Computed values

compound & space group & system & method & remark & result \\
\hline
hexagonal Ru & #194 & Mg on Ru's site at the coherent twin boundary on (10-12) & RPBE on r2SCAN geometries & not checked against measurements; the reference site may not be converged & segregation energy (on the tighter site in the fault plane, negative if bound) -0.110 eV; segregation energy (on the lowest site near the fault, negative if bound) -0.465 eV \\
aqueous Si(CH3)(NH2)2-NHSiH3 + HF2⁻ reaction (Si–N cleavage, SiCN cluster model) & - & associative pathway, 3 additional explicit waters, etchant concentration 1 mol/L & r2SCAN-D4/SMD//B3LYP-D4 & this method missed its lab check & Gibbs energy of the reactant complex relative to the separated reactants (25 °C) 11.9 kJ/mol; Gibbs energy of the first transition state relative to the separated reactants (Si-F forms, 25 °C) 28.7 kJ/mol; Gibbs energy of the first intermediate relative to the separated reactants (adduct, 25 °C) -30.1 kJ/mol; Gibbs energy of the second intermediate relative to the separated reactants (adduct, 25 °C) 40.2 kJ/mol; Gibbs energy of the third intermediate relative to the separated reactants (adduct, 25 °C) 6.2 kJ/mol; Gibbs energy of the fourth transition state relative to the separated reactants (Si-N breaks, 25 °C) 18.2 kJ/mol \\
gaseous C2H & - & name: ethynyl radical & B2GP-PLYP-D3(BJ)//ωB97X-D3(BJ) & not checked against measurements & vertical ionization energy 11.59 eV; vertical electron affinity 2.94 eV; anion vertical detachment energy 3.11 eV \\
SiH3F* → SiH2F* + H* on the Si-terminated TaSi2(10-12) surface & - & - & RPBE//rev-vdW-DF2 & - & activation barrier from the adsorbed reactant 0.08 eV; energy of the transition state relative to the gas-phase reactant -0.25 eV \\
neutral Ar atom interacting with a neutral Zn atom in vacuum & - & lowest electronic state found, classical scattering, repulsive part of the potential, Zn projectile on a stationary Ar target, lab-frame energy & scalar-relativistic r2SCAN & not checked against measurements & nuclear stopping cross section (at 264 eV) 418 eV Å²; nuclear stopping cross section (at 791 eV) 720 eV Å²; nuclear stopping cross section (at 2637 eV) 1250 eV Å²; nuclear stopping cross section (at 7910 eV) 1820 eV Å² \\
gaseous NiHBr⁻ & - & doublet, anion of: bromohydridonickel & ωB97X-D3(BJ) & - & Ni-H distance 1.538 Å; Ni-Br distance 2.331 Å; Br-Ni-H angle 180 degrees \\
2-atom Rh cluster on the Ir(111) surface & - & most stable structure located, not reacted with the substrate & RPBE & the same calculation in r2SCAN+rVV10 missed its lab check & binding energy per atom against isolated adatoms (positive if bound) 0.18 eV; energy to detach one atom as an isolated adatom 0.36 eV; energy per atom relative to the bulk metal 0.83 eV; binding energy per atom against free atoms (positive if bound) 4.16 eV \\
a-InGaZnO (In:Ga:Zn = 2:3:1) & - & O atom (bonded to 1 In, 1 Ga and 2 Zn; 3.41 Å from the defect) at an O vacancy (charge +2; the missing O was bonded to 1 In, 1 Ga and 1 Zn; nearest metals In at 2.8 Å, Zn at 2.9 Å, Ga at 3.1 Å, In at 3.3 Å and Ga at 3.5 Å) & r²SCAN & not checked against measurements; a learned potential made the glass; includes a lasting rearrangement of the glass; without the cell's charged background, about 0.2 eV higher per unit of positive charge; with the core hole its sign may differ & initial-state O 1s binding-energy shift (relative to its element's mean in the defect-free film) 0.41 eV; initial-state O 1s binding-energy shift (relative to the same atom without the defect) 0.26 eV \\
the aqueous cleavage of the Si-O bond of Si(OH)2-O in the ring Si(OH)2O(SiH2O) (a cluster model of strained SiO2) by OH⁻ & - & 3 further explicit waters, etchant at 1 mol/L, associative path & DLPNO-CCSD(T)/CBS//B3LYP-D4 plus ωB97M-V/SMD solvation & this method missed its lab check; in ωB97M-V/SMD it lies below a neighboring minimum, so is no barrier from that side & Gibbs energy of the first transition state relative to the separated reactants (Si-O forms, 25 °C) 9.0 kJ/mol; Gibbs energy of the third transition state relative to the separated reactants (2 H transfers, 25 °C) 11.7 kJ/mol \\
orthorhombic Mo2CoB2 & #71 & single-crystalline, (111) top surface, I ∥ [1-10], specularity parameter p = 0 at all surfaces & r2SCAN + a Boltzmann size-effect model & not checked against measurements; its bulk resistivity comes from a calculation that missed its lab check & square-wire resistivity at 295 K (5 nm wide) 32.6 μΩ cm; square-wire resistivity at 295 K (10 nm wide) 24.8 μΩ cm; square-wire resistivity at 295 K (20 nm wide) 20.9 μΩ cm \\
the first transition state in the aqueous cleavage of the Si-Si bond of SiH3-SiH3 (a cluster model of silicon) by HF2⁻ & - & 3 further explicit waters, etchant at 1 mol/L, associative path; at this point: Si-F forms and 2 H transfers & ωB97M-V/SMD//B3LYP-D4 & - & Si-Si Wiberg bond order (bond to the leaving group) 0.91; intrinsic atomic orbital charge on the central Si 0.56 e; intrinsic atomic orbital charge on the leaving Si 0.26 e; Si-F Wiberg bond order (forming bond) 0.19 \\
gas-phase reaction [Zn(vinyl)Cl]2 → 2 Zn(vinyl)Cl & - & - & PBE0-D3(BJ) & not checked against measurements & dissociation enthalpy at 298 K 75.1 kJ/mol; reaction entropy at 298 K and 1 bar 164 J/(mol K) \\
α-cristobalite SiO2(101) with 4.9 single silanols per nm² & - & etch step (*O)3SnF + HF(g) + H2O(g) → (*O)2SnF2···*OH + H2O(g) (HF adding across the Sn-O back bond, with H2O as the proton's relay; Sn in place of the reacting Si atom), 1.63 nm² cell & HSE06-D3(BJ)//r2SCAN+rVV10 & r2SCAN+rVV10 missed its lab check on barriers; no saddle was found; the barrier from the intact adsorbed state is unknown & overall barrier (largest rise from any state to a later one, desorption included) 0.78 eV \\
the reaction Zn(C2H5)2* → Zn(C2H5)* + C2H5* on Rh(111) precovered with 6.0 Cl per nm² & - & 1.01 nm² cell & RPBE//rev-vdW-DF2 & any barrier to entering the layer is left out & energy of the transition state relative to the gas-phase reactant 0.66 eV \\
amorphous form of InGaZnO4 & - & 12 O atoms (those within 4 Å of the defect) at an O vacancy (charge +2; the missing O was bonded to 2 In and 1 Zn; nearest metals Zn at 2.1 Å, In at 2.2 Å, In at 2.4 Å, Ga at 3.1 Å and Ga at 3.4 Å) & r²SCAN & not checked against measurements; a learned potential made the glass; without the cell's charged background, about 0.2 eV higher per unit of positive charge & mean initial-state O 1s binding-energy shift (relative to the same atoms without the defect) 0.30 eV \\
gas-phase reaction Fe(CO)3 → Fe(CO)2 + CO & - & - & a collision-limit estimate on CCSD(T)//PBE0-D3(BJ) & not checked against measurements; a large T1 diagnostic; the program warned about an electronic state & log10 of an upper bound on the high-pressure rate constant in s⁻¹ (200 °C) 2.5; log10 of an upper bound on the high-pressure rate constant in s⁻¹ (300 °C) 5.1; log10 of an upper bound on the high-pressure rate constant in s⁻¹ (400 °C) 6.9 \\
(0001)-oriented α-Al2O3 with its surface hydroxylated to 15.3 bridging OH per nm² & - & surface O atom (bonded to H and Al, and to Si of the adsorbate; donating 2 H bonds to O; 0.3 Å above the adsorbate-free surface's top heavy atom) beside intact adsorbed SiH2I2, θ = 0.73 nm⁻² & PBEsol ΔSCF on r2SCAN+rVV10 geometries & its lab check passed, but had no case like this & core-level O 1s binding energy (from the vacuum level of the adsorbate-free surface, calibrated to one measured line) 536.81 eV; core-level O 1s binding-energy shift (relative to the substrate's own line) 2.47 eV \\
orthorhombic Nb4B3C2 & #63 & r2SCAN-relaxed structure, c < a < b & r2SCAN + spin-orbit coupling & - & product ρλ of resistivity and mean free path (constant mean free path, along a) 16.5 ×10⁻¹⁶ Ω m²; product ρλ of resistivity and mean free path (constant mean free path, along b) 63.5 ×10⁻¹⁶ Ω m²; product ρλ of resistivity and mean free path (constant mean free path, along c) 15.7 ×10⁻¹⁶ Ω m²; product ρλ of resistivity and mean free path (constant mean free path, from the conductivity's mean over directions) 21.4 ×10⁻¹⁶ Ω m² \\
sub-stoichiometric tetragonal HfO2 (P42/nmc) with 4.69% uncompensated vacancies on O sites & - & Hf32O61 supercell, zero stress & r2SCAN+rVV10 & - & density 10.597 g/cm³ \\
a-InGaZnO (In:Ga:Zn = 2:1:2) & - & O atom (bonded to 3 In and 1 Zn; 2.91 Å from the defect) at an O vacancy holding one H (charge +1; as H on metal; the missing O was bonded to 1 In and 2 Ga; nearest metals Ga at 2.1 Å, Ga at 2.4 Å, In at 2.7 Å, Zn at 3.2 Å and Zn at 3.2 Å) & r²SCAN & not checked against measurements; a learned potential made the glass; without the cell's charged background, about 0.2 eV higher per unit of positive charge; with the core hole its sign may differ & initial-state O 1s binding-energy shift (relative to its element's mean in the defect-free film) -0.01 eV; initial-state O 1s binding-energy shift (relative to the same atom without the defect) 0.31 eV \\
a-InGaZnO (In:Ga:Zn = 1:4:1) & - & O atom (bonded to 2 Ga and 2 Zn; 2.87 Å from the defect) at interstitial H (charge -1; as H on metal; nearest metals Ga at 1.6 Å, Ga at 2.9 Å, Ga at 3.1 Å, In at 3.2 Å and In at 3.2 Å) & HSE06 on r2SCAN geometries & such values missed their lab check; a learned potential made the glass; usually not the lowest form at this charge; includes a lasting rearrangement of the glass & quadrupole coupling C_Q of ¹⁷O 2.77 MHz \\
0.5 ML O(3-fold hollow)/Mo(110)-(2×1) & - & Ge atom (in GeH3; bonded to 3 H, and to 3 Mo of the surface) of reacted GeH4 (split into GeH3 (on Mo) and H (on Mo)), θ = 0.89 nm⁻² & PBEsol ΔSCF on r2SCAN+rVV10 geometries & its lab check passed, but had no case like this; a 3p hole stands in for the 3d one; other products may be lower & core-level Ge 3d5/2 binding energy (from the Fermi level, calibrated to one measured line) 29.23 eV \\
amorphous In-Ga-Zn oxide (In:Ga:Zn = 4:2:3) & - & O atom (bonded to 2 In and 1 Zn; 2.93 Å from the defect) at an O vacancy holding one H (charge -1; as H on metal; the missing O was bonded to 1 In, 1 Ga and 2 Zn; nearest metals Ga at 1.7 Å, Zn at 2.1 Å, In at 2.5 Å, Zn at 2.9 Å and Zn at 3.5 Å) & HSE06 on r2SCAN geometries & such values missed their lab check; a learned potential made the glass; it may ionize in a larger cell; metals trap two of the electrons, and in HSE06 such forms are almost never as stable as charge +1 & quadrupole coupling C_Q of ¹⁷O 4.12 MHz \\
tBuCOOH adsorbed on bare θ-TaN(0001), ending in Ta & - & associative (non-dissociative) adsorption at 1.12 nm⁻² & r2SCAN+rVV10 & the surface is metastable, as it has a lower form; at best metastable, as a reacted form is lower in r2SCAN+rVV10 & deformation energy of the surface 0.15 eV; deformation energy of the adsorbate 4.39 eV; interaction energy of the deformed adsorbate and surface -7.63 eV; nonlocal dispersion term of the adsorption energy -0.61 eV \\